Calculated properties

At the SevenNet-0 (machine-learned potential) level, NiAs-type CrTe (11-20) (4.0 Å film) shows a specific surface energy of 0.3 J/m^2.
According to LDA, NbW2 (0 1 0) [Fmmm, #69] (9.1 Å film) (remark: doubtful: it includes the strain energy of another functional's geometry) has a specific surface energy of 3.3 J/m^2.
At the PBE level, HfO2 (1 0 0) [P42/nmc, #137] (8.9 Å film) (remark: doubtful: it includes the strain energy of another functional's geometry) shows a specific surface energy of 1.5 J/m^2.
At the PET-OMAD-S (machine-learned potential) level, Nb (0 0 1) (9.8 Å film) shows a specific surface energy of 2.4 J/m^2. Experiment gives Nb (Im-3m) a mean surface energy of 2.21 J/m² (at melting point, in vacuum, zero creep).
At the PBEsol level, HfTaNbC3 (11-20) [P3m1, #156] (4.8 Å film) shows a specific surface energy of 3.8 J/m^2.
According to r2SCAN, Ga3PAs2 (0 1 0) [Imm2, #44] (11.8 Å film) has a specific surface energy of 0.7 J/m^2.
According to revTPSS, the (001) surface of cubic CsO4Cl [F-43m] (16.2 Å film) (remark: doubtful: it includes the strain energy of another functional's geometry) has a specific surface energy of 0.0 J/m^2.
At the MEAM (force field) level, the (001) surface of rock-salt NbC [Fm-3m] (13.4 Å film) shows a specific surface energy of 2.5 J/m^2. As measured, NbC (Fm-3m) has a mean surface energy of 2.35 J/m².
According to WC, the (001) surface of Li4NH [I41/a] (4.9 Å film) (remark: doubtful: it includes the strain energy of another functional's geometry) has a specific surface energy of 0.8 J/m^2.
According to PET-OMAD-S (machine-learned potential), the (11-20) surface of MoP [P-6m2] (8.0 Å film) has a specific surface energy of 2.5 J/m^2.
According to PBE, zinc blende BP (1 1 0) (4.8 Å film) (remark: doubtful: it includes the strain energy of another functional's geometry) has a specific surface energy of 2.0 J/m^2.
According to CHGNet 0.3.0 (machine-learned potential), Ge2SeTe (0 1 0) [Cm, #8] (8.1 Å film) has a specific surface energy of 0.1 J/m^2.
According to PBEsol, LuOF (0001) [R-3m, #166] (18.6 Å film) has a specific surface energy of 1.2 J/m^2.
According to PET-OMat-S (machine-learned potential), CuPt-ordered GaAlAs2 (11-20) (8.0 Å film) has a specific surface energy of 0.6 J/m^2.
At the PBEsol level, alpha-Ga (0 0 1) (11.6 Å film) (remark: doubtful: it includes the strain energy of another functional's geometry) shows a specific surface energy of 0.7 J/m^2. In experiments on Ga (Cmce), the mean surface energy is 0.767 J/m² (283 to 293 K).
At the SCAN level, the (100) surface of ZrGe2SiO8 [Cmmm] (9.3 Å film) (remark: doubtful: it includes the strain energy of another functional's geometry) shows a specific surface energy of 1.2 J/m^2.